DFT results

r2SCAN+rVV10 predicts that a neutral Ge-on-Te antisite defect in Ge<sub>4</sub>SSe<sub>2</sub>Te [Pm, no. 6] (32-atom cell, from the pure elements) has a formation energy of 1.65 eV.
PBE+D3(BJ) predicts that a neutral S-on-Se antisite (site 4 of 5) in Ti2ZrSSe5 [P3m1] (36-atom cell, from the pure elements) has a formation energy of -0.41 eV.
revPBE gives a neutral Sc-on-In antisite defect in InSc<sub>2</sub>N<sub>3</sub> [Immm, no. 71] (30-atom cell, from the pure elements) (remark: doubtful: it includes the strain energy of another functional's geometry) a formation energy of -4.77 eV.
PET-MAD-S 1.6 (machine-learned potential) predicts that a neutral Te vacancy (site 3 of 7) in GeBi3SbTe7 [P3m1] (36-atom cell, from the pure elements) (remark: doubtful: it includes the strain energy of another functional's geometry) has a formation energy of 1.44 eV.